DFT results

With r2SCAN+rVV10, we obtain for C₆H₈MnN₂O₄S (Cmcm) (remark: has imaginary modes) a frequency of the most unstable phonon mode of -49 cm^-1, a maximum phonon frequency of 3517 cm^-1 and a highest zone-center longitudinal optical phonon frequency of 3517 cm^-1. Calculations on the bismuth zinc scandium oxide BiZn₂ScO₆ (R3) with DFT (r2SCAN) yield an elastic stiffness C11 of 283 GPa, an elastic stiffness C12 of 139 GPa, an elastic stiffness C13 of 111 GPa, an elastic stiffness C33 of 233 GPa, an elastic stiffness C44 of 64.7 GPa and an elastic stiffness C14 of -1.0 GPa. With r2SCAN+rVV10, we obtain for Pt2SeS3 (C2/m) (at 600 K) a 50% thermal conductivity accumulation frequency of 71 cm^-1 and a 90% thermal conductivity accumulation frequency of 120 cm^-1. With DFT-PBEsol, we obtain for the lutetium manganese germanide LuMn₂Ge₂ (I4/mmm) a plasma energy of the carriers of each spin of 1.6 eV, a Fermi-level DOS for each spin direction of 0.34 per eV per atom, an electron–phonon coupling constant λ for each spin channel of 0.40 and a transport e-ph coupling strength for each spin direction of 0.42. With DFT (r2SCAN), we obtain for Ga₂GeSe (I-42d) a vibrational frequency with the highest IR intensity of 184 cm^-1, an integrated intensity of the strongest infrared absorption band of 202 km/mol, an infrared intensity sum of 762 km/mol and a maximum polar-mode LO frequency ωLO of 302 cm^-1. With DFT (r2SCAN), we obtain for the strontium magnesium nickel hydride SrMgNiH₄ (P2₁3) (remark: without LO-TO splitting) a maximum zone-center phonon frequency (no LO-TO splitting) of 1615 cm^-1. Calculations on YAsP₄ (P2₁/m) with DFT (r2SCAN) yield a vibrational frequency with the highest IR intensity of 223 cm^-1, an integrated intensity of the strongest infrared absorption band of 180 km/mol, an infrared intensity sum of 652 km/mol and a maximum polar-mode LO frequency ωLO of 472 cm^-1. Calculations on SrZnOSe (P6₃mc) with DFT (r2SCAN) (remark: signs depend on the cell's orientation) yield an ionic contribution to the clamped EO tensor element r33 of 1.68 pm/V, an ionic contribution to the clamped EO tensor element r51 of 0.42 pm/V and an ionic contribution to the clamped EO tensor element r13 of 0.25 pm/V. Calculations on CsAuF6 (R-3) with DFT (r2SCAN) yield a specific isochoric heat capacity cv at T = 298 K of 0.375 kJ/(kg K). Calculations on BaSrMgWO₆ (F-43m) with DFT (r2SCAN) yield a maximum phonon frequency of 839 cm^-1, a first moment of the normalized phonon density of states of 325 cm^-1, a Debye temp. (from avg. phonon frequency) of 623 K, a largest phonon band gap of 91 cm^-1, a vibrational zero-point energy of 60.4 meV atom⁻¹ and a specific isochoric heat capacity cv at T = 298 K of 0.373 kJ/(kg K). With r2SCAN with spin–orbit coupling, we obtain for free holes in CaIrO3-type MgGeO₃ a thermoelectric power at 300 K and a carrier density of 1e+18 cm⁻³ of 689 μV/K, a thermoelectric power at 300 K and a carrier density of 1e+19 cm⁻³ of 492 μV/K, a thermoelectric power at 300 K and a carrier density of 1e+20 cm⁻³ of 303 μV/K and a thermoelectric power at 300 K and a carrier density of 1e+21 cm⁻³ of 167 μV/K. With r2SCAN+U, we obtain for the copper nickel oxide Cu₂NiO₃ (Pmmn) (at 600 kelvin) a κL along a in a single 100 nm grain of 8.0 W m-1 K-1, a lattice thermal conductivity along the b axis within a single 100 nm grain of 4.7 W m-1 K-1 and a κL along c in a single 100 nm grain of 3.5 W m-1 K-1. With DFT (r2SCAN), we obtain for the strontium lead fluoride Sr₃PbF₈ (I4/mmm) (at 300 kelvin) a 50% thermal conductivity accumulation frequency of 43 cm^-1 and a 90% thermal conductivity accumulation frequency of 197 cm^-1. Calculations on Ho2CdS4 (Fd-3m) with r2SCAN and r2SCAN+rVV10 yield a static dielectric constant of 13.1. Calculations on the barium aluminum sulfide BaAl₂S₄ (I422) (at 300 kelvin) with r2SCAN+rVV10 yield a median mean free path (MFP) of heat-conducting phonons of 16 nm, a v_median of heat-carrying phonons of 2.7 km/s and a median τ of heat-carrying phonons of 6.3 ps. With HSE06 with spin–orbit coupling, we obtain for free holes in Ba₂CaSeO₆ (Fm-3m) a thermoelectric power at 300 K and a carrier density of 1e+18 cm⁻³ of 758 μV/K, a thermoelectric power at 300 K and a carrier density of 1e+19 cm⁻³ of 560 μV/K, a thermoelectric power at 300 K and a carrier density of 1e+20 cm⁻³ of 364 μV/K and a thermoelectric power at 300 K and a carrier density of 1e+21 cm⁻³ of 177 μV/K.